With r2SCAN, we obtain for NbZr3Hf(010) surface [P-1, triclinic] (21.0 Å film) a mean nearest-neighbour distance of 2.878 Å, a distance between the top and bottom atomic planes of the slab of 20.63 Å and a separation of the closest pair of atoms of 2.670 Å.

With HSE06, we obtain for PdRh3 [P4/mmm, tetragonal] an electronic density of states near the Fermi level (within about 0.4 eV) of 1.040 states/eV per atom.

With MVS, we obtain for YGe(001) surface [I4_1/amd, tetragonal] (16.0 Å film) an electronic density of states near the Fermi level (within about 0.2 eV) of 0.667 states/eV per atom.

With HISS, we obtain for Sn2GeSe3(11-20) surface [P3m1, trigonal] (6.2 Å film) (remark: doubtful: it includes the strain energy of another functional's geometry) a surface formation energy of 0.30 J/m2.

Calculations on tellurium on the iodine site in AcSrO2I [I4mm, tetragonal] (1 in 5) with DD-r²SCANH yield a computed largest energy gap near the Fermi level of 2.994 eV, a computed occupied-unoccupied gap of 1.845 eV, a total spin magnetic moment of the cell of 1 μ_B and a maximum local spin moment of 0.562 μ_B.

With HSE06, we obtain for vanadium on the molybdenum site in NiMoP [Pnma, orthorhombic] (1 in 8) an electronic density of states near the Fermi level (within about 0.4 eV) of 0.397 states/eV per atom, a spin polarization around the Fermi energy of 5.85 %, a total spin magnetic moment of the cell of 4.881 μ_B and a maximum local spin moment of 1.750 μ_B.

With r2SCAN, we obtain for Al3Cu2CoZrSc2(010) surface [Amm2, orthorhombic] (5.7 Å film) a workfunction of 3.20 eV.

With r2SCAN, we obtain for a neutral In-on-As antisite in In2GaAsSb2 [P-4m2] (24-atom cell) an average outward displacement of the defect's nearest neighbors of 0.116 Å and a maximum host-atom displacement Δr_max of 0.122 Å.

With PBEsol+SOC, we obtain for sulfur on the oxygen site in cubic double perovskite strontium aluminum tantalate (1 in 24) a computed largest energy gap near the Fermi level of 2.989 eV and a computed occupied-unoccupied gap of 2.989 eV.

With HSEsol, we obtain for BiCa2As(110) surface [P4/mmm, tetragonal] (12.5 Å film) an electronic density of states near the Fermi level (within about 0.2 eV) of 0.379 states/eV per atom.

Calculations on AlZnLa(010) surface [Pnma, orthorhombic] (9.3 Å film) with HSE06 yield a computed energy gap of 0.00 eV.

Calculations on Zn6AgPt5 [Cmmm, orthorhombic] with r2SCAN yield a length of lattice vector a of 4.030 Å, a b-axis lattice constant of 12.09 Å, a c-axis length of 7.065 Å, a calculated density of 14.24 g/cm3, a mean nearest-neighbour distance of 2.654 Å and a separation of the closest pair of atoms of 2.641 Å.

With r2SCAN, we obtain for Pd3Se2(0001) surface [R32, rhombohedral] (10.4 Å film) an electronic density of states near the Fermi level (within about 0.2 eV) of 0.691 states/eV per atom.

With vdW-DF-cx, we obtain for LaBa3O4(010) surface [C2/m, monoclinic] (7.5 Å film) a workfunction of 0.45 eV.

Calculations on the (001) surface of AuCuSeS3 [P21/m] (15.3 Å film) with r2SCAN yield a valence band maximum below the vacuum level of 5.17 eV.

Calculations on Pd7Fe2 [Fmmm, orthorhombic] with optPBE-vdW (remark: doubtful: it includes the strain energy of another functional's geometry) yield a heat of formation of -0.08 eV atom⁻¹.